Computed values

With r2SCAN, we obtain for Ta2NiOs3Rh2 in P-4m2 a bulk modulus B of 311 GPa.
Calculations on HfZr3O8 in P-42m with r2SCAN yield a cell volume per atom of 11.2 Å³ per atom.